DFT results

Task: estimate the hybrid DFT (HSE06) result for hexagonal Mg<sub>3</sub>CdO<sub>4</sub> (magnesium cadmium oxide) in P-6m2.
Answer: formation enthalpy -2.27 eV/atom

Q: What does DFT (LDA) give for trigonal NbVS<sub>3</sub>Te in P3m1?
A: The formation enthalpy is -0.96 eV/atom.

Task: estimate the r2SCAN+D3(BJ) result for rhombohedral WRu<sub>3</sub>Ge<sub>4</sub> (tungsten ruthenium germanide) in R3.
Answer: formation enthalpy -0.15 eV/atom

Task: estimate the hybrid DFT (HSE06) result for tetragonal BeZnGeTe<sub>4</sub> in I-4.
Answer: formation enthalpy -0.32 eV/atom

Task: estimate the SevenNet-0 (machine-learned potential) result for orthorhombic NbZr<sub>2</sub>TiN<sub>2</sub> (niobium zirconium titanium nitride) in Amm2.
Answer: formation enthalpy -1.15 eV/atom

Task: estimate the MACE-MPA-0 (machine-learned potential) result for cubic Zr-Ir-Cu-In compound ZrIrCuIn in F-43m.
Answer: formation enthalpy -0.41 eV/atom

Q: What does PET-OMat-S (machine-learned potential) give for hexagonal YNbN<sub>2</sub> (yttrium niobium nitride) in P6<sub>3</sub>/mmc?
A: The formation enthalpy is -1.49 eV/atom.

Task: estimate the DFT-PBEsol result for Pd6AgAu3Sn2 in Cm.
Answer: formation enthalpy -0.34 eV/atom

Q: What does rev-vdW-DF2 give for orthorhombic Cu<sub>2</sub>ZnSnS<sub>2</sub>Te<sub>2</sub> in Fmm2 (remark: doubtful: it includes the strain energy of another functional's geometry)?
A: The formation enthalpy is -0.32 eV/atom.

Q: What does RPA@PBEsol give for L21 MnFe2Ga in Fm-3m (remark: not the ground state; doubtful: it includes the strain energy of another functional's geometry)?
A: The formation enthalpy is -0.11 eV/atom.

Task: estimate the SevenNet-0 (machine-learned potential) result for MgP2O6 in P-31m.
Answer: formation enthalpy -2.18 eV/atom

Q: What does PBEsol+D3 give for In3Ga2AlSb6 in C222 (remark: doubtful: it includes the strain energy of another functional's geometry)?
A: The formation enthalpy is -0.09 eV/atom.

Task: estimate the PET-OMat-S+D3(BJ) (machine-learned potential) result for monoclinic AlGaSeS in Pm.
Answer: formation enthalpy -0.73 eV/atom

Q: What does DFT-PBEsol give for rhombohedral FrOsF<sub>6</sub> (francium osmium fluoride) in R-3m?
A: The formation enthalpy is -2.16 eV/atom.

Task: estimate the SCAN result for tetragonal GaAl<sub>4</sub>P<sub>5</sub> (gallium aluminum phosphide) in I-4m2 (remark: doubtful: it includes the strain energy of another functional's geometry).
Answer: formation enthalpy -0.69 eV/atom

Q: What does DFT (LDA) give for rhombohedral NaSr<sub>2</sub>TlCl<sub>6</sub> (sodium strontium thallium chloride) in R3 (remark: doubtful: it includes the strain energy of another functional's geometry)?
A: The formation enthalpy is -2.16 eV/atom.

Q: What does AM05 give for Ca2CdSe3 in Immm (remark: doubtful: it includes the strain energy of another functional's geometry)?
A: The formation enthalpy is -1.24 eV/atom.

Task: estimate the DFT (LDA) result for rhombohedral K<sub>4</sub>BeP<sub>2</sub> (potassium beryllium phosphide) in R-3m.
Answer: formation enthalpy -0.41 eV/atom

Q: What does optB88-vdW give for monoclinic TaTi<sub>3</sub>CN in Cm (remark: doubtful: it includes the strain energy of another functional's geometry)?
A: The formation enthalpy is -1.08 eV/atom.

Task: estimate the DFT (LDA) result for rhombohedral CdSn<sub>2</sub>As<sub>2</sub> (cadmium tin arsenide) in R-3m.
Answer: formation enthalpy -0.04 eV/atom

Q: What does PET-OMAD-S (machine-learned potential) give for CaGaSi in Imma?
A: The formation enthalpy is -0.41 eV/atom.

Task: estimate the rVV10 result for monoclinic BeInAlTe<sub>2</sub>Se<sub>2</sub> in C2 (remark: doubtful: it includes the strain energy of another functional's geometry).
Answer: formation enthalpy -0.50 eV/atom

Q: What does DFT (r2SCAN) give for tetragonal Sc-Hf-Ti-In compound Sc<sub>4</sub>HfTiIn<sub>6</sub> in I4/mmm?
A: The formation enthalpy is -0.46 eV/atom.

Task: estimate the DFT-PBEsol result for cubic barium aluminum tantalate in Fm-3m.
Answer: formation enthalpy -3.12 eV/atom

Q: What does r2SCAN+SOC give for tetragonal Sc-Nb-Cu compound ScNb<sub>4</sub>Cu in P4/mmm?
A: The formation enthalpy is 0.12 eV/atom.

Task: estimate the DFT (LDA) result for hexagonal HfReSe<sub>2</sub>Te<sub>2</sub> in P-6m2.
Answer: formation enthalpy -0.27 eV/atom

Q: What does vdW-DF3-opt1 give for MgPt2Sn in I4/mmm?
A: The formation enthalpy is -0.61 eV/atom.

Q: What does DFT (r2SCAN) give for tetragonal Y-Sc-Au compound YSc<sub>2</sub>Au<sub>3</sub> in P4/mmm?
A: The formation enthalpy is -0.89 eV/atom.

Q: What does r2SCAN+rVV10 give for rhombohedral Ni-In-Sn compound Ni<sub>6</sub>InSn<sub>5</sub> in R32?
A: The formation enthalpy is -0.21 eV/atom.

Task: estimate the r2SCAN+rVV10 result for tetragonal Cu<sub>2</sub>GaPSe<sub>4</sub> in I-42m.
Answer: formation enthalpy -0.17 eV/atom

Q: What does DFT-PBEsol give for MgHfZn in P4/nmm?
A: The formation enthalpy is -0.10 eV/atom.

Task: estimate the DFT-PBEsol result for Tl2In2BrCl5 in P1.
Answer: formation enthalpy -1.01 eV/atom